{"formula": "NaO3 (sodium ozonide)", "sg": "P21, No. 4", "xc": "DFT (r2SCAN)", "⟨d_NN⟩ (Na site, 10-fold coordination) [Å]": 2.636}